Within harmonic transition-state theory on optB88-vdW//rev-vdW-DF2, CHCHCHCHCHO(ads) → CCHCHCHCHO(ads) + H(ads) on the Ni(111) surface (remark: the same calculation in rev-vdW-DF2 missed its lab check on barriers) is found to have a log10 of the forward rate constant in s⁻¹ at 200 °C of 7.7, a log10 of the forward rate constant in s⁻¹ at 300 °C of 8.8, a log10 of the forward rate constant in s⁻¹ at 400 °C of 9.6 and a log10 k<sub>b</sub> (s⁻¹ per site, unit coverages) at 300 °C of 8.2.
One CO2 molecule in organosilicate glass (SiCOH) with CH3/Si = 1/3 (Si<sub>30</sub>C<sub>10</sub>O<sub>55</sub>H<sub>30</sub> model) was studied in PBE0-D3(BJ) on r²SCAN+rVV10 geometries (remark: not checked against measurements; the glass is a bond-switching model), where its E<sub>sol</sub> (most stable site, vs. free gas, < 0 if bound, median of 5 cells) equals -0.36 eV.
Within r2SCAN, brittle cleavage on a (111) plane containing an interstitial hydrogen layer in aluminium in Fm-3m (after cleavage and relaxation with H left on the surface, electrically neutral slab, plane-to-plane distance 2.30 Å where cut, H areal density in the plane 14.52 atoms/nm² or 1 per primitive mesh) is found to have a work function Φ (of the face with H) of 3.65 eV.
a free pair of neutral germanium and selenium atoms (lowest state identified, spin-unrestricted SCF) was studied in scalar-relativistic r²SCAN, where its N<sub>α</sub> − N<sub>β</sub> at R = 1.2 Å equals 0.00, its N<sub>α</sub> − N<sub>β</sub> at R = 1.3 Å equals 0.00, its N<sub>α</sub> − N<sub>β</sub> at R = 1.4 Å equals 0.00, its N<sub>α</sub> − N<sub>β</sub> at R = 1.5 Å equals 0.00, its N<sub>α</sub> − N<sub>β</sub> at R = 1.6 Å equals 0.00 and its N<sub>α</sub> − N<sub>β</sub> at R = 1.8 Å equals 0.00.
Within r2SCAN, a Ga atom (bonded to 4 O at 1.83 to 1.91 Å) in amorphous In-Ga-Zn-O (In:Ga:Zn = 2:3:1) (non-defective cell, melt-quench realization 1) (remark: such values missed their lab check; a learned potential made the glass) is found to have a ⁷¹Ga quadrupole coupling C_Q (eQV_zz/h) of 20.9 MHz and a quadrupole asymmetry parameter η of 0.57.
Within r²SCAN+rVV10, zinc blende GaN co-doped with 16.7% Zn and 8.33% Nb on the cation sites (zero stress, one Ga<sub>36</sub>Zn<sub>8</sub>Nb<sub>4</sub>N<sub>48</sub> special quasirandom structure (SQS)) is found to have an effective coordination of N atoms of 3.9 and a mean N bond length of 1.957 Å.
Within ωB97X-D3(BJ), the gas-phase ligand exchange Ni(CH2CHCH2)2 + BH3 → NiH(CH2CHCH2) + BH2CH2CHCH2 is found to have an internuclear separation of the reacting Ni–C bond in the first reactant of 1.97 Å, a Mayer bond order (MBO) of the reactive Ni–C bond in the first reactant of 1.75, a q<sub>Hirshfeld</sub>(Ni) in the first reactant of 0.10 e, a R_B–H (reacting bond in reactant 2) of 1.20 Å, a Mayer bond order of the reacting B-H bond in the second reactant of 0.98 and a Hirshfeld charge on B in the second reactant of 0.18 e.
Within r²SCAN+rVV10, an interstitial O at the 180° domain wall on (010) in polar orthorhombic (Pca21) HfO2 (tetragonal mode in phase across the wall, in-register polar layers, -2 charge state, defect position (0, 0, 0.5) in nonpolar parent cell units, one defect every 53 Å² of wall, non-crossing wall motion (O within its cation tetrahedron)) (remark: not checked against measurements) is found to have a domain-wall motion barrier without the defect, for the same wall area of 0.264 eV.
Within HSE06, Cu adatom on a freestanding h-BN monolayer (remark: such values missed their lab check) is found to have a (+/0) CTL above the VBM of 1.42 eV, a (+1/0) transition level referenced to vacuum of -5.15 eV, a (0/−) CTL above the VBM of 4.72 eV and a (0/-1) transition level referenced to vacuum of -1.85 eV.
Within r²SCAN-D4/SMD//B3LYP-D4, the reaction Si(OH)<sub>3</sub>(CH<sub>3</sub>) + H<sub>2</sub>O<sub>2</sub> → Si(OH)<sub>3</sub>(OCH<sub>3</sub>) + H<sub>2</sub>O in aqueous solution (purely implicit solvation in pure water, undissociated molecules at 1 M) (remark: checked against only a few measurements) is found to have a Δ<sub>r</sub>G(25 °C) of -323.1 kJ mol⁻¹.
Within HSE06 + Boltzmann transport with a constant mean free path, Ir3 La7 in P6<sub>3</sub>mc (r2SCAN-relaxed structure) (remark: the same calculation in r2SCAN missed its lab check) is found to have a 295 K ordinary Hall coeff. (low field, B along a, − for electrons, + for holes) of 4.49 ×10⁻¹⁰ m³/C, an initial slope dρ_H/dB of the ordinary Hall resistivity at 295 K for B ∥ c (negative if electron-like) of 14.5 ×10⁻¹⁰ m³/C and an orientation-averaged normal Hall coefficient at 295 K (low field, negative for n-type conduction) of 7.84 ×10⁻¹⁰ m³/C.
Within HSE06, the B–H complex (B<sub>Si</sub>–H<sub>i</sub>) in 4H-carborundum (4H polytype, charge -1, spin 1/2, on the hexagonal site of Si, about C3v symmetry, nucleus: Si with 4 C at 1.88 to 1.91 Å, 3.09 Å from the atom with the most spin, mean of 6 alike) (remark: the isotropic part lacks core polarization) is found to have a smallest-magnitude principal value of the ²⁹Si hyperfine tensor of -7.00 MHz, an intermediate-magnitude principal value of the ²⁹Si hyperfine tensor of -7.35 MHz and a silicon-29 hyperfine interaction along the principal axis of strongest coupling of -12.2 MHz.